Simulation summary

| Compound | Symmetry | System | Functional | Remark | Result |
|---|---|---|---|---|---|
| MgZrTeO6 | P-31c | calculated at 300 K | r2SCAN | - | lattice thermal conductivity within one 100 nm grain (a) 3.7 W/(m K); lattice thermal conductivity within one 100 nm grain (b) 3.7 W/(m K); lattice thermal conductivity within one 100 nm grain (c) 2.4 W/(m K) |
| h-BN | P63/mmc | at 600 K | r2SCAN+rVV10 | - | median speed (heat carriers along the best direction) 9.8 km/s; median lifetime (heat carriers along the best direction) 2.6 ps |
| AgPdRhO4 | Imma | calculated at 600 K | r2SCAN | - | frequency below which heat is carried in 100 nm grains (50%) 164 cm-1; frequency below which heat is carried in 100 nm grains (90%) 325 cm-1 |
| low-temperature monoclinic barium bismuthate | P21/c | calculated at 300 K | r2SCAN | - | cubic forces at classical thermal displacements percent of harmonic 20; four phonon percent of heat carrying phonons scattering 21; tunnelling percent of conductivity 40 |
| Cd5(BO3)3F | Cm | - | r2SCAN | - | electron Frohlich coupling 2.44; electron polaron binding 112 meV; electron polaron mass 0.63 m_e; hole Frohlich coupling 11.4; mean longitudinal polar phonon 44 meV |
| hexagonal gallium(III) sulfide | - | calculated at 600 K | r2SCAN | - | median free path (heat carriers) 71 nm; median speed (heat carriers) 2.4 km/s; median lifetime (heat carriers) 20 ps |
| praseodymium oxybromide | P4/nmm | - | r2SCAN | - | highest polar longitudinal frequency 543 cm-1 |
| NbOBr2 | C2 | - | r2SCAN+rVV10 | without LO-TO splitting | top optical phonon 508 cm-1 |
| Ag2SiF8 | C2/m | - | r2SCAN | without LO-TO splitting | top optical phonon 726 cm-1 |
| CaYBiSe4 | P2/m | - | HSE06 | - | electronic permittivity 7.14; refractive index 2.67; birefringence 0.469; reflectance below the gap 0.207; electronic polarisability 31.8 Å³ per formula unit |
| Rb2NaTiF6 | Immm | - | r2SCAN+U and HSE06 | - | highest polar longitudinal frequency 583 cm-1 |
| double perovskite NaLaMgTeO6 | - | conduction electrons | HSE06 + spin-orbit coupling | - | Seebeck coefficient at 600 K (doping 1e+18 per cm³) -493 μV/K; Seebeck coefficient at 600 K (doping 1e+19 per cm³) -298 μV/K; Seebeck coefficient at 600 K (doping 1e+20 per cm³) -124 μV/K |
| scheelite-type barium molybdate | I41/a | - | r2SCAN | - | strongest infrared line 814 cm-1; strongest infrared line's intensity 2200 km/mol; total infrared intensity 3896 km/mol; highest polar longitudinal frequency 912 cm-1 |
| PdZrF6 | R-3 | - | r2SCAN | - | vibrational free energy (50 K) 47 meV/atom; vibrational free energy (100 K) 44 meV/atom; vibrational free energy (200 K) 30 meV/atom; vibrational free energy (298 K) 6 meV/atom; vibrational free energy (600 K) -107 meV/atom; vibrational free energy (1000 K) -315 meV/atom |
| La6FeGe2S14 | P3 | calculated at 300 K | r2SCAN | - | median free path (heat carriers) 12 nm; median speed (heat carriers) 2.3 km/s; median lifetime (heat carriers) 4.0 ps |
| spinel Y2ZnSe4 | - | - | r2SCAN+rVV10 | - | rms displacement along one axis at 0 K (Y) 0.041 Å; rms displacement along one axis at 0 K (Zn) 0.049 Å; rms displacement along one axis at 0 K (Se) 0.043 Å |
| BiRuSe | P21/c | calculated at 600 K | r2SCAN | - | lattice thermal conductivity (a) 5.6 W/(m K); lattice thermal conductivity (b) 5.3 W/(m K); lattice thermal conductivity (c) 5.7 W/(m K) |
| VSbSe3 | Pnma | - | r2SCAN+rVV10 | without LO-TO splitting | top optical phonon 317 cm-1 |
| Ni3Ti3Te2O16 | Cm | - | r2SCAN+U and HSE06 | - | static permittivity 17.8 |
| Na5CaBr7 | Cmcm | - | r2SCAN+rVV10 | - | energy above hull 16 meV/atom; cohesive energy 3.30 eV/atom; density 3.44 g/cm³ |
| Ti3O3N2 | Cm | at 600 K | r2SCAN | - | lattice thermal conductivity 4.9 W/(m K); isotopically pure lattice thermal conductivity 4.9 W/(m K); lattice thermal conductivity in 100 nm grains 3.8 W/(m K); lattice thermal diffusivity 1.5 mm²/s; isochoric heat capacity 3.31 MJ/(m³ K); heat capacity weighted anharmonic linewidth percent of frequency 6.4 |
| YCuF6 | R-3 | - | r2SCAN and HSE06 | - | strongest infrared line 485 cm-1; strongest infrared line's intensity 1134 km/mol; total infrared intensity 2724 km/mol; highest polar longitudinal frequency 616 cm-1 |
| Ag2Zr3OF12 | R-3m | - | r2SCAN | without LO-TO splitting | top optical phonon 670 cm-1 |
| La2NiPtO6 | P21/c | - | r2SCAN+U | - | mean on site force constant (La) 180 N/m; mean on site force constant (Ni) 187 N/m; mean on site force constant (Pt) 634 N/m; mean on site force constant (O) 175 N/m |